| Crystal | Symmetry | Theory | Result |
|---|---|---|---|
| monoclinic CaPdScO4 | #15 | r2SCAN shifted to the HSE06 gap | theoretical onset–gap separation (E_onset − E_gap) 0.25 eV; direct optical absorption onset E_onset at 10 μm⁻¹ 2.30 eV; direct contribution to the absorption coefficient at 589 nm 0.00 per μm; ideal solar cell efficiency η (thickness L = 0.5 μm, direct absorption) 13.9 % |
| kagome Fe3Sn2 | - | r²SCAN | Fe-projected spin moment magnitude from a calculation with spin-orbit coupling 2.60 μ_B; net spin moment μS from a spin-orbit calculation 7.20 μB per formula unit |
| monoclinic MnV2O6 | #15 | r2SCAN+U | elastic tensor component C44 22.3 GPa; elastic tensor component C55 28.0 GPa; elastic tensor component C66 39.9 GPa; elastic tensor component C15 -2.5 GPa; elastic tensor component C25 -5.5 GPa; elastic tensor component C35 -1.8 GPa |
| RbAuSiH6 | P1 | r²SCAN | energy spacing of the two uppermost valence bands 0.17 eV |
| monoclinic Sr3Co2NbO9 | #5 | r2SCAN+U | d(log moment)/d(log volume) 0.39; bulk modulus (K) 141 GPa |
| orthorhombic Ni3Cu2Ga8 | #65 | r²SCAN | EFG Vzz (Cu) 0.54 ×10²¹ V/m²; asymmetry parameter of the electric field gradient at Cu 0.29; absolute value of eQV_zz/h at the copper nucleus 2.86 MHz; frequency of the uppermost Cu NQR line 1.45 MHz |
| YAgAu2 | Pmmn | r²SCAN | average Bader charge of Y 1.82 e; average Bader charge of Ag -0.12 e; average Bader charge of Au -0.85 e |
| rhombohedral TlZn4Sb3O12 | #146 | r²SCAN | mean Tl Bader volume 24.8 Å3; mean Zn Bader volume 10.1 Å3; mean Sb Bader volume 9.2 Å3; mean O Bader volume 13.4 Å3 |